crystal; symmetry; system; theory; remark; result
rhombohedral GaIn3Te2Se2; No. 160; (0001) plane strained biaxially by -2.4%; PET-OMat-S+D3(BJ) (machine-learned potential); -; volume 29.8 Å³ per atom
Mg3RuPd2InPb2; Amm2; -; PBEsol; -; bulk modulus 89 GPa
tetragonal ordered Ba0.5Ca0.5O; No. 129; -; PBEsol; -; volume 18.2 Å³ per atom
ilmenite-type ZnTiO3; R-3; +0.5% uniaxial strain along [0001]; PBEsol; -; "hole mass (harmonic mean over directions) 1.397 m_e; energy relative to the unstrained cell 0.120 meV/atom; uniaxial stress, positive in tension 1.034 GPa"
monoclinic GaBr2; No. 12; under 6 GPa pressure; rev-vdW-DF2; doubtful; hole mass (harmonic mean over directions) 0.573 m_e
orthorhombic GaNiMgO4; No. 74; -; MACE-MPA-0 (machine-learned potential); -; lowest optical phonon at the zone centre (negative if imaginary) -48.56 cm⁻¹
tetragonal Ag3PS4; No. 121; -; PBEsol; -; mean electron mass 0.20 electron masses
trigonal WTaN2; No. 164; -; LDA; doubtful: it includes the strain energy of another functional's geometry; energy of formation -0.99 eV per atom
hexagonal SnS2; No. 194; -; r²SCAN+D3(BJ); -; volume 22.7 Å³ per atom
rhombohedral PNi2GaO6; No. 146; -; GW (G0W0@r²SCAN); -; theoretical smallest direct gap 3.617 eV
hexagonal SnCu2Zr; No. 194; (0001) plane strained biaxially by -2.4%; r²SCAN; -; theoretical band gap 0.00 eV
cubic CoMn2Ge; No. 216; under 8 GPa pressure; LDA; -; volume 10.6 Å³ per atom